| formula | system | functional | remark | result |
|---|---|---|---|---|
| the gas-phase reaction SnMe3(SiH3) → SnMe2(SiH3) + Me | - | a collision-limit estimate on ωB97M(2)//PBE0-D3(BJ) | not checked against measurements | log10 k_∞ (s⁻¹), upper bound, 200 °C -13.3; log10 k_∞ (s⁻¹), upper bound, 300 °C -7.7; log10 k_∞ (s⁻¹), upper bound, 400 °C -3.8 |
| gas-phase reaction [InHCl2]2 → 2 InHCl2 | - | a collision-limit estimate on ωB97M(2)//PBE0-D3(BJ) | not checked against measurements | log10 k_∞ (s⁻¹), upper bound, 200 °C 4.0; log10 k_∞ (s⁻¹), upper bound, 300 °C 6.6; log10 k_∞ (s⁻¹), upper bound, 400 °C 8.3 |
| the gas-phase reaction Se(CF3)2 → Se(CF3) + CF3 | - | a collision-limit estimate on ωB97M-V//PBE0-D3(BJ) | not checked against measurements | log10 k_∞ (s⁻¹), upper bound, 200 °C -9.6; log10 k_∞ (s⁻¹), upper bound, 300 °C -4.5; log10 k_∞ (s⁻¹), upper bound, 400 °C -1.0 |
| the gas-phase reaction CoCp(CO)(PH3) → CoCp(CO) + PH3 | - | a collision-limit estimate on CCSD(T)//PBE0-D3(BJ) | not checked against measurements; a large T1 diagnostic | log10 k_∞ (s⁻¹), upper bound, 200 °C 3.9; log10 k_∞ (s⁻¹), upper bound, 300 °C 6.4; log10 k_∞ (s⁻¹), upper bound, 400 °C 8.2 |
| gas-phase reaction MoEtCl5 → MoCl5 + Et | - | a collision-limit estimate on r2SCAN-D4//PBE0-D3(BJ) | not checked against measurements; at the collision or kT/h limit | log10 k_∞ (s⁻¹), upper bound, 200 °C 13.0 |
| gas-phase reaction ZnH(OMe) → ZnH + OMe | - | a collision-limit estimate on r2SCAN-D4//PBE0-D3(BJ) | not checked against measurements | log10 k_∞ (s⁻¹), upper bound, 200 °C -20.3; log10 k_∞ (s⁻¹), upper bound, 300 °C -13.7; log10 k_∞ (s⁻¹), upper bound, 400 °C -9.1 |
| gas-phase reaction SiF4(NHMe2) → SiF4 + HNMe2 | - | a collision-limit estimate on r2SCAN-D4//PBE0-D3(BJ) | not checked against measurements | log10 k_∞ (s⁻¹), upper bound, 200 °C 12.0 |
| gas-phase reaction CoCl2(NMe3) → CoCl2 + NMe3 | - | a collision-limit estimate on ωB97M(2)//PBE0-D3(BJ) | not checked against measurements | log10 k_∞ (s⁻¹), upper bound, 200 °C 3.1; log10 k_∞ (s⁻¹), upper bound, 300 °C 5.5; log10 k_∞ (s⁻¹), upper bound, 400 °C 7.2 |
| the gas-phase reaction WO(NMe2)4 → WO(NMe2)3 + NMe2 | - | a collision-limit estimate on r2SCAN-D4//PBE0-D3(BJ) | not checked against measurements | log10 k_∞ (s⁻¹), upper bound, 200 °C -3.1; log10 k_∞ (s⁻¹), upper bound, 300 °C 0.9; log10 k_∞ (s⁻¹), upper bound, 400 °C 3.8 |
| gas-phase reaction AsH2(CF3) → AsH2 + CF3 | - | a collision-limit estimate on r2SCAN-D4//PBE0-D3(BJ) | not checked against measurements | log10 k_∞ (s⁻¹), upper bound, 200 °C -8.9; log10 k_∞ (s⁻¹), upper bound, 300 °C -4.2; log10 k_∞ (s⁻¹), upper bound, 400 °C -1.0 |
| gas-phase reaction MoBr4 → MoBr3 + Br | - | a collision-limit estimate on r2SCAN-D4//PBE0-D3(BJ) | not checked against measurements | log10 k_∞ (s⁻¹), upper bound, 200 °C -16.0; log10 k_∞ (s⁻¹), upper bound, 300 °C -10.2; log10 k_∞ (s⁻¹), upper bound, 400 °C -6.1 |
| gas-phase reaction Hf(OMe)3(OEt) → Hf(OMe)2(OEt) + OMe | - | a collision-limit estimate on r2SCAN-D4//PBE0-D3(BJ) | not checked against measurements | log10 k_∞ (s⁻¹), upper bound, 200 °C -30.9; log10 k_∞ (s⁻¹), upper bound, 300 °C -21.9; log10 k_∞ (s⁻¹), upper bound, 400 °C -15.7 |
| gas-phase reaction ZnHF → ZnH + F | - | a collision-limit estimate on PBE0-D3(BJ) | not checked against measurements | log10 k_∞ (s⁻¹), upper bound, 200 °C -40.4; log10 k_∞ (s⁻¹), upper bound, 300 °C -30.5; log10 k_∞ (s⁻¹), upper bound, 400 °C -23.5 |
| gas-phase reaction Si(GeH3)(NMe2)3 → Si(NMe2)3 + GeH3 | - | a collision-limit estimate on ωB97M-V//PBE0-D3(BJ) | not checked against measurements | log10 k_∞ (s⁻¹), upper bound, 200 °C -15.7; log10 k_∞ (s⁻¹), upper bound, 300 °C -9.6; log10 k_∞ (s⁻¹), upper bound, 400 °C -5.4 |
| the gas-phase reaction ZrBr(OMe)3 → Zr(OMe)3 + Br | - | a collision-limit estimate on PBE0-D3(BJ) | not checked against measurements | log10 k_∞ (s⁻¹), upper bound, 200 °C -30.0; log10 k_∞ (s⁻¹), upper bound, 300 °C -21.6; log10 k_∞ (s⁻¹), upper bound, 400 °C -15.7 |
| gas-phase reaction S(NMe2) → S + NMe2 | - | a collision-limit estimate on r2SCAN-D4//PBE0-D3(BJ) | not checked against measurements | log10 k_∞ (s⁻¹), upper bound, 200 °C -17.2; log10 k_∞ (s⁻¹), upper bound, 300 °C -11.2; log10 k_∞ (s⁻¹), upper bound, 400 °C -7.0 |
| the gas-phase reaction YF → Y + F | - | a collision-limit estimate on CCSD(T)//PBE0-D3(BJ) | not checked against measurements; the program warned about an electronic state | log10 k_∞ (s⁻¹), upper bound, 200 °C -58.8; log10 k_∞ (s⁻¹), upper bound, 300 °C -45.8; log10 k_∞ (s⁻¹), upper bound, 400 °C -36.7 |
| gas-phase reaction AgCl(CO) → AgCl + CO | - | a collision-limit estimate on CCSD(T)//PBE0-D3(BJ) | not checked against measurements | log10 k_∞ (s⁻¹), upper bound, 200 °C 5.6; log10 k_∞ (s⁻¹), upper bound, 300 °C 7.7; log10 k_∞ (s⁻¹), upper bound, 400 °C 9.1 |
| gas-phase reaction Ge(iPr-amd)2 → Ge(iPr-amd) + iPr-amd | iPr-amd: N,N'-diisopropylacetamidinato | a collision-limit estimate on ωB97M(2)//PBE0-D3(BJ) | not checked against measurements | log10 k_∞ (s⁻¹), upper bound, 200 °C -11.0; log10 k_∞ (s⁻¹), upper bound, 300 °C -5.2; log10 k_∞ (s⁻¹), upper bound, 400 °C -1.1 |
| the gas-phase reaction SiEt(OMe)3 → Si(OMe)3 + Et | - | a collision-limit estimate on ωB97M-V//PBE0-D3(BJ) | not checked against measurements | log10 k_∞ (s⁻¹), upper bound, 200 °C -23.8; log10 k_∞ (s⁻¹), upper bound, 300 °C -16.2; log10 k_∞ (s⁻¹), upper bound, 400 °C -10.8 |
| gas-phase reaction [Mg(NCO)2]2 → 2 Mg(NCO)2 | - | a collision-limit estimate on r2SCAN-D4//PBE0-D3(BJ) | not checked against measurements | log10 k_∞ (s⁻¹), upper bound, 200 °C -5.5; log10 k_∞ (s⁻¹), upper bound, 300 °C -1.5; log10 k_∞ (s⁻¹), upper bound, 400 °C 1.3 |
| the gas-phase reaction SnH2Et2 → SnH2Et + Et | - | a collision-limit estimate on CCSD(T)//PBE0-D3(BJ) | not checked against measurements | log10 k_∞ (s⁻¹), upper bound, 200 °C -10.1; log10 k_∞ (s⁻¹), upper bound, 300 °C -4.9; log10 k_∞ (s⁻¹), upper bound, 400 °C -1.2 |
| gas-phase reaction Si(OMe)3(hfac) → Si(OMe)3 + hfac | hfac: hexafluoroacetylacetonato | a collision-limit estimate on ωB97M(2)//PBE0-D3(BJ) | not checked against measurements | log10 k_∞ (s⁻¹), upper bound, 200 °C -30.5; log10 k_∞ (s⁻¹), upper bound, 300 °C -21.4; log10 k_∞ (s⁻¹), upper bound, 400 °C -15.1 |
| gas-phase reaction ZnF2 → ZnF + F | - | a collision-limit estimate on PBE0-D3(BJ) | not checked against measurements | log10 k_∞ (s⁻¹), upper bound, 200 °C -36.0; log10 k_∞ (s⁻¹), upper bound, 300 °C -26.7; log10 k_∞ (s⁻¹), upper bound, 400 °C -20.2 |